First-principles data

Within r2SCAN+rVV10, PbPaCl₆ [C2/m, monoclinic] is found to have a number of electrons in occupied 3p states per Cl atom of 5.3 and a centroid of the occupied Cl 3p PDOS (E_VBM = 0) of -4.04 eV.
Within r2SCAN, BaPbZn₂F₈ [I4̄, tetragonal] is found to have a number of electrons in occupied 5p states per Ba atom of 5.9, a centroid of the occupied Ba 5p PDOS (E_VBM = 0) of -9.28 eV, a number of electrons in occupied 6s states per Pb atom of 1.9, a centroid of the occupied Pb 6s PDOS (E_VBM = 0) of -4.04 eV, a number of electrons in occupied 6p states per Pb atom of 0.6 and a centroid of the occupied Pb 6p PDOS (E_VBM = 0) of -3.23 eV.
Within r2SCAN+rVV10, Cs₂ThCl₄F₂ [C2/m, monoclinic] is found to have a number of electrons in occupied 3p states per Cl atom of 5.5, a centroid of the occupied Cl 3p PDOS (E_VBM = 0) of -0.71 eV, a number of electrons in occupied 2p states per F atom of 5.4 and a centroid of the occupied F 2p PDOS (E_VBM = 0) of -2.61 eV.
ZnMnTeSe [R3m, rhombohedral] was studied in r2SCAN+rVV10, where its number of electrons in occupied 3d states per Zn atom equals 10, its centroid of the occupied Zn 3d PDOS (E_VBM = 0) equals -6.77 eV, its number of electrons in occupied 3d states per Mn atom equals 5.3, its centroid of the occupied Mn 3d PDOS (E_VBM = 0) equals -3.02 eV, its number of electrons in occupied 5s states per Te atom equals 1.9 and its centroid of the occupied Te 5s PDOS (E_VBM = 0) equals -11.03 eV.
Within r2SCAN+U, K₂UI₅ [Pnma, orthorhombic] is found to have a number of electrons in occupied 3p states per K atom of 6.0, a centroid of the occupied K 3p PDOS (E_VBM = 0) of -13.93 eV, a number of electrons in occupied 6d states per U atom of 1.8, a number of electrons in occupied 5f states per U atom of 3.2, a centroid of the occupied U 5f PDOS (E_VBM = 0) of -0.15 eV and a number of electrons in occupied 5p states per I atom of 5.4.
VPt₂Au [P4/mmm, tetragonal] was studied in r2SCAN, where its number of electrons in occupied 3d states per V atom equals 3.8, its occupied V 3d band centre relative to EF equals -2.19 eV, its number of electrons in occupied 5d states per Pt atom equals 9.0, its occupied Pt 5d band centre relative to EF equals -3.65 eV, its number of electrons in occupied 5d states per Au atom equals 9.7 and its occupied Au 5d band centre relative to EF equals -4.33 eV.
Within r2SCAN, cubic HgF₂ is found to have a number of electrons in occupied 5d states per Hg atom of 9.9, a centroid of the occupied Hg 5d PDOS (E_VBM = 0) of -3.28 eV, a number of electrons in occupied 2p states per F atom of 5.7 and a centroid of the occupied F 2p PDOS (E_VBM = 0) of -2.13 eV.
Within r2SCAN+U, SnGeVO₆ [P4₂nm, tetragonal] is found to have a number of electrons in occupied 5s states per Sn atom of 0.6, a centroid of the occupied Sn 5s PDOS (E_VBM = 0) of -7.05 eV, a number of electrons in occupied 5p states per Sn atom of 0.8, a centroid of the occupied Sn 5p PDOS (E_VBM = 0) of -4.65 eV, a number of electrons in occupied 4s states per Ge atom of 0.6 and a centroid of the occupied Ge 4s PDOS (E_VBM = 0) of -8.17 eV.
K3Y(BO3)2 [Pnnm] was studied in r2SCAN, where its number of electrons in occupied 3p states per K atom equals 6.0, its centroid of the occupied K 3p PDOS (E_VBM = 0) equals -12.42 eV, its number of electrons in occupied 4d states per Y atom equals 1.2, its centroid of the occupied Y 4d PDOS (E_VBM = 0) equals -3.24 eV, its number of electrons in occupied 2p states per B atom equals 1.1 and its centroid of the occupied B 2p PDOS (E_VBM = 0) equals -4.17 eV.
La₁₂SnGe₅ [Immm, orthorhombic] was studied in r2SCAN, where its number of electrons in occupied 5d states per La atom equals 2.1, its occupied La 5d band centre relative to EF equals -1.41 eV, its number of electrons in occupied 4f states per La atom equals 0.1, its occupied La 4f band centre relative to EF equals -1.19 eV, its number of electrons in occupied 5s states per Sn atom equals 1.4 and its occupied Sn 5s band centre relative to EF equals -6.95 eV.
Within r2SCAN, shandite Rh₃Tl₂S₂ is found to have a number of electrons in occupied 4d states per Rh atom of 8.2, an occupied Rh 4d band centre relative to EF of -2.32 eV, a number of electrons in occupied 6s states per Tl atom of 1.4, an occupied Tl 6s band centre relative to EF of -6.44 eV, a number of electrons in occupied 6p states per Tl atom of 1.6 and an occupied Tl 6p band centre relative to EF of -3.28 eV.
Ba2InGa3 [Fmmm] was studied in r2SCAN, where its number of electrons in occupied 4s states per Ga atom equals 1.2, its occupied Ga 4s band centre relative to EF equals -6.20 eV, its number of electrons in occupied 4p states per Ga atom equals 2.6 and its occupied Ga 4p band centre relative to EF equals -1.99 eV.
Zr4MnBi [Pnma] was studied in r2SCAN, where its number of electrons in occupied 4d states per Zr atom equals 3.1, its occupied Zr 4d band centre relative to EF equals -1.58 eV, its number of electrons in occupied 3d states per Mn atom equals 5.7, its occupied Mn 3d band centre relative to EF equals -2.39 eV, its number of electrons in occupied 6s states per Bi atom equals 1.6 and its occupied Bi 6s band centre relative to EF equals -11.70 eV.
Within r2SCAN, Sc₂HfSe₄ [C2/m, monoclinic] is found to have a number of electrons in occupied 3d states per Sc atom of 1.8, a number of electrons in occupied 5d states per Hf atom of 2.9, a number of electrons in occupied 4p states per Se atom of 4.7 and an occupied Se 4p band centre relative to EF of -4.31 eV.
Within r2SCAN, Sc₂ZrNiCu₂In₃ [Amm2, orthorhombic] is found to have a number of electrons in occupied 3d states per Sc atom of 1.9, an occupied Sc 3d band centre relative to EF of -1.77 eV, a number of electrons in occupied 4d states per Zr atom of 3.1, an occupied Zr 4d band centre relative to EF of -1.93 eV, a number of electrons in occupied 3d states per Ni atom of 8.9 and an occupied Ni 3d band centre relative to EF of -1.80 eV.
Within r2SCAN, Ti₈PtSn₂ [C2/m, monoclinic] is found to have a number of electrons in occupied 3d states per Ti atom of 2.9, an occupied Ti 3d band centre relative to EF of -1.39 eV, a number of electrons in occupied 5d states per Pt atom of 8.9, an occupied Pt 5d band centre relative to EF of -4.29 eV, a number of electrons in occupied 5s states per Sn atom of 1.4 and an occupied Sn 5s band centre relative to EF of -8.29 eV.
Within r2SCAN+U, MnTaO₅ [Pnma, orthorhombic] is found to have a number of electrons in occupied 3d states per Mn atom of 4.7, a centroid of the occupied Mn 3d PDOS (E_VBM = 0) of -4.53 eV, a number of electrons in occupied 5d states per Ta atom of 2.3, a centroid of the occupied Ta 5d PDOS (E_VBM = 0) of -4.36 eV, a number of electrons in occupied 2p states per O atom of 4.8 and a centroid of the occupied O 2p PDOS (E_VBM = 0) of -3.11 eV.
Within r2SCAN, NiRhBi₂ [P3̄m1, trigonal] is found to have a number of electrons in occupied 3d states per Ni atom of 8.9, an occupied Ni 3d band centre relative to EF of -1.81 eV, a number of electrons in occupied 4d states per Rh atom of 8.5, an occupied Rh 4d band centre relative to EF of -2.47 eV, a number of electrons in occupied 6s states per Bi atom of 1.8 and an occupied Bi 6s band centre relative to EF of -11.41 eV.
Within r2SCAN, YTi₄Ru₅ [P4/mmm, tetragonal] is found to have a number of electrons in occupied 4d states per Y atom of 2.2, an occupied Y 4d band centre relative to EF of -2.26 eV, a number of electrons in occupied 3d states per Ti atom of 2.7, an occupied Ti 3d band centre relative to EF of -2.51 eV, a number of electrons in occupied 4d states per Ru atom of 7.4 and an occupied Ru 4d band centre relative to EF of -2.61 eV.
Within r2SCAN, Ba4AgAuO [Cmcm] is found to have a number of electrons in occupied 5p states per Ba atom of 5.9, an occupied Ba 5p band centre relative to EF of -14.41 eV, a number of electrons in occupied 4d states per Ag atom of 9.9, an occupied Ag 4d band centre relative to EF of -4.94 eV, a number of electrons in occupied 5d states per Au atom of 9.9 and an occupied Au 5d band centre relative to EF of -4.54 eV.
DyZnIn [P6₃/mmc, hexagonal] was studied in r2SCAN, where its number of electrons in occupied 5p states per In atom equals 2.9 and its occupied In 5p band centre relative to EF equals -2.16 eV.
Within r2SCAN, Zr₄CoCuP₂ [Pm, monoclinic] is found to have a number of electrons in occupied 4d states per Zr atom of 3.2, an occupied Zr 4d band centre relative to EF of -2.10 eV, a number of electrons in occupied 3d states per Co atom of 7.8, an occupied Co 3d band centre relative to EF of -2.06 eV, a number of electrons in occupied 3d states per Cu atom of 9.6 and an occupied Cu 3d band centre relative to EF of -3.80 eV.
La₂IrAgC [P4/mmm, tetragonal] was studied in r2SCAN, where its number of electrons in occupied 5d states per La atom equals 2.1, its occupied La 5d band centre relative to EF equals -2.44 eV, its number of electrons in occupied 4f states per La atom equals 0.2, its occupied La 4f band centre relative to EF equals -2.18 eV, its number of electrons in occupied 5d states per Ir atom equals 7.6 and its occupied Ir 5d band centre relative to EF equals -3.13 eV.
HfRh₅In₄ [P4/mmm, tetragonal] was studied in r2SCAN, where its number of electrons in occupied 5p states per In atom equals 2.0 and its occupied In 5p band centre relative to EF equals -4.19 eV.